Computed values

SSbTeTl (Pmm2); DFT (LDA) (remark: doubtful: it includes the strain energy of another functional's geometry); ΔE_f: -0.10 eV/atom
HfMoN₃Ti (Imm2); DFT (r2SCAN) (remark: doubtful: it includes the strain energy of another functional's geometry); ΔE_f: -1.43 eV/atom
NbW2MoS8 (P3m1); optB88-vdW; ΔE_f: -1.09 eV/atom
O₄SiTi (F4̄3m); DFT (LDA); ΔE_f: -3.18 eV/atom
MoN₄WZr₂ (Cm); DFT (r2SCAN); ΔE_f: -1.01 eV/atom
ordered Hg₀.₅Zn₀.₅S (P6₃mc); DFT (r2SCAN); ΔE_f: -0.58 eV/atom
L12 Ni₃Pd (Pm3̄m); MACE-MPA-0 (machine-learned potential); ΔE_f: 0.04 eV/atom
ZnSiCl6 (P-3); PBEsol+D3(BJ) (remark: doubtful: it includes the strain energy of another functional's geometry); ΔE_f: -1.11 eV/atom